Calculated properties

We ran HSE06 on a zinc substitutional on tin neighboring a nitrogen substitutional on oxygen in rutile SnO2 (remark: N_O–Zn_Sn(+5) may not be converged; shallow levels aren't counted) and found that its highest stable charge is 5 e.
When a phosphorus substitutional on silicon neighboring a phosphorus substitutional on silicon in ZrSiO4 (I4_1/amd, No. 141) is calculated with HSE06 (remark: shallow levels aren't counted), the highest stable charge is 2 e.
We ran HSE06 on an oxygen substitutional on sulfur neighboring a carbon substitutional on sulfur in 2H-MoS2 (P6_3/mmc, No. 194) (remark: C_S–O_S(0) has its parts in two layers; shallow levels aren't counted) and found that its highest stable charge is 0 e.
When a zirconium substitutional on hafnium neighboring an yttrium substitutional on hafnium in o-HfO2 (Pca2_1, No. 29) is calculated with HSE06 (remark: shallow levels aren't counted), the highest stable charge is 1 e and the lowest stable charge is -1 e.